r²SCAN gives the (211) facet of triclinic CaSi$_2$O$_5$ a surface energy γ of 0.77 J m⁻². r²SCAN+rVV10 predicts that the (100) surface of Gd3BiO3 (space group C2/m) has a work function Φ of 2.38 eV.